Simulation summary

| crystal | case | functional | remark | result |
|---|---|---|---|---|
| amorphous 1:3:6 indium-gallium-zinc oxide | In atom (bonded to 5 O; 3.73 Å from the defect) at an O vacancy holding one H (charge -1; as H on metal; the missing O was bonded to 2 Ga and 2 Zn; nearest metals Ga at 1.3 Å, Zn at 1.8 Å, Zn at 2.0 Å, Zn at 3.1 Å and Ga at 3.6 Å) | r2SCAN | such values missed their lab check, which had only other elements; a learned potential made the glass; metals trap two of the electrons, and in HSE06 such forms are almost never as stable as charge +1; includes a lasting rearrangement of the glass | quadrupole coupling constant C_Q of ¹¹⁵In 250 MHz; EFG asymmetry parameter η 0.88 |
| amorphous In-Ga-Zn oxide (In:Ga:Zn = 2:1:3) | In atom (bonded to 4 O at 2.03 to 2.20 Å), defect-free, quenched sample 2 | r2SCAN with semicore states | such values missed their lab check, which had only other elements; a learned potential made the glass | quadrupole coupling constant C_Q of ¹¹⁵In 241 MHz |
| InGaZnO$_{4}$ in the amorphous state | In atom (bonded to 6 O; 3.16 Å from the defect) at an O vacancy holding two H (charge +2; as one H on metal and a hydroxyl; the missing O was bonded to 3 In and 1 Zn; nearest metals In at 2.0 Å, In at 2.3 Å, In at 2.4 Å, Zn at 2.4 Å and Zn at 3.0 Å) | r2SCAN | such values missed their lab check, which had only other elements; a learned potential made the glass | quadrupole coupling constant C_Q of ¹¹⁵In -140 MHz; EFG asymmetry parameter η 0.68 |
| amorphous In-Ga-Zn oxide (In:Ga:Zn = 5:1:3) | In atom (with a share of the trapped electrons; neighbours O at 2.10, 2.11, 2.28 and 2.30 Å; nearest metal In at 2.80 Å; 2.7 Å from the defect) at interstitial H (charge -1; as a hydroxyl; nearest metals Ga at 2.4 Å, Ga at 2.6 Å, Zn at 2.6 Å, In at 2.7 Å and In at 2.8 Å) | LAK on r2SCAN geometries | such values missed their lab check, which had only other elements; a learned potential made the glass; it may ionize in a larger cell; metals trap two of the electrons, and in HSE06 such forms are almost never as stable as charge +1; includes a lasting rearrangement of the glass | quadrupole coupling constant C_Q of ¹¹⁵In 281 MHz; EFG asymmetry parameter η 0.27 |
| amorphous In-Ga oxide (In:Ga = 1:1) | In atom (neighbours O at 2.10, 2.16, 2.20, 2.22 and 2.57 Å; H at 1.91 Å; nearest metal In at 3.22 Å; 1.91 Å from the defect) at an O vacancy holding one H (charge +1; as H on metal; the missing O was bonded to 4 In; nearest metals In at 2.2 Å, In at 2.3 Å, In at 2.4 Å, In at 2.5 Å and In at 3.7 Å) | LAK on r2SCAN geometries | such values missed their lab check, which had only other elements; a learned potential made the glass | quadrupole coupling constant C_Q of ¹¹⁵In 282 MHz; EFG asymmetry parameter η 0.29 |
| amorphous 4:1:1 indium-gallium-zinc oxide | In atom (bonded to 6 O; 2.42 Å from the defect) at an O vacancy holding one H (charge -1; as H on metal; the missing O was bonded to 1 In and 2 Ga; nearest metals Zn at 1.7 Å, In at 1.8 Å, In at 2.3 Å, In at 2.4 Å and Ga at 3.5 Å) | LAK on r2SCAN geometries | such values missed their lab check, which had only other elements; a learned potential made the glass; metals trap two of the electrons, and in HSE06 such forms are almost never as stable as charge +1 | quadrupole coupling constant C_Q of ¹¹⁵In 120 MHz |
| amorphous indium gallium oxide with an atomic In:Ga ratio of 3:1 | In atom (neighbours O at 2.00, 2.01, 2.13, 2.14 and 2.55 Å; nearest metal Ga at 3.24 Å; 3.0 Å from the defect) at an O vacancy (charge +2; the missing O was bonded to 4 In; nearest metals In at 2.3 Å, In at 2.3 Å, In at 2.5 Å, In at 3.0 Å and In at 3.2 Å) | LAK on r2SCAN geometries | such values missed their lab check, which had only other elements; a learned potential made the glass; includes a lasting rearrangement of the glass | quadrupole coupling constant C_Q of ¹¹⁵In -410 MHz; EFG asymmetry parameter η 0.36 |
| amorphous 4:2:3 indium-gallium-zinc oxide | In atom (bonded to 5 O; 3.50 Å from the defect) at interstitial H (charge -1; as a hydroxyl; nearest metals Zn at 2.3 Å, Ga at 2.5 Å, Zn at 2.6 Å, In at 2.8 Å and Zn at 2.9 Å) | r2SCAN | such values missed their lab check, which had only other elements; a learned potential made the glass; it may ionize in a larger cell; metals trap two of the electrons, and in HSE06 such forms are almost never as stable as charge +1; includes a lasting rearrangement of the glass | quadrupole coupling constant C_Q of ¹¹⁵In -195 MHz; EFG asymmetry parameter η 0.64 |
| amorphous indium zinc oxide with an atomic In:Zn ratio of 5:1 | In atom (bonded to 5 O; 2.80 Å from the defect) at an O vacancy holding one H (charge +1; as H on metal; the missing O was bonded to 4 In; nearest metals In at 2.0 Å, In at 2.2 Å, In at 2.8 Å, In at 3.0 Å and In at 3.6 Å) | r2SCAN | such values missed their lab check, which had only other elements; a learned potential made the glass | quadrupole coupling constant C_Q of ¹¹⁵In -433 MHz; EFG asymmetry parameter η 0.58 |
| amorphous indium zinc oxide with an atomic In:Zn ratio of 1:2 | In atom (bonded to 6 O; 3.66 Å from the defect) at an O vacancy holding one H (charge +1; as H on metal; the missing O was bonded to 2 In and 2 Zn; nearest metals Zn at 1.9 Å, In at 2.1 Å, In at 2.3 Å, Zn at 2.9 Å and Zn at 3.5 Å) | LAK on r2SCAN geometries | such values missed their lab check, which had only other elements; a learned potential made the glass | quadrupole coupling constant C_Q of ¹¹⁵In 277 MHz |
| amorphous 10:1:1 indium-gallium-zinc oxide | In atom (bonded to 6 O; 3.20 Å from the defect) at interstitial H (charge +1; as a hydroxyl; nearest metals In at 2.5 Å, In at 2.6 Å, In at 2.6 Å, In at 2.9 Å and In at 3.1 Å) | HSE06 on r2SCAN geometries | such values missed their lab check, which had only other elements; a learned potential made the glass | quadrupole coupling constant C_Q of ¹¹⁵In -145 MHz |
| amorphous 2:2:1 indium-gallium-zinc oxide | In atom (bonded to 6 O; 3.94 Å from the defect) at interstitial H (charge -1; as H on metal; nearest metals Zn at 1.9 Å, In at 1.9 Å, In at 2.1 Å, In at 3.2 Å and In at 3.3 Å) | r2SCAN | such values missed their lab check, which had only other elements; a learned potential made the glass; usually not the lowest form at this charge | quadrupole coupling constant C_Q of ¹¹⁵In -103 MHz; EFG asymmetry parameter η 0.58 |